First-principles data

hydroxylated monoclinic HfO2(-111), with 2.3 terminal OH and 2.3 bridging OH per nm², Br atom (bonded to Hf of the surface; accepting 2 H bonds from O) of reacted HBr (split into Br (on Hf) and H (on O)), coverage 0.76 per nm² by PBEsol ΔSCF on r2SCAN+rVV10 geometries (remark: not checked against measurements; other products may be lower) -> Br 3d5/2 core-level shift (CLS) from the line of Br bound to H in gas-phase HBr -3.56 eV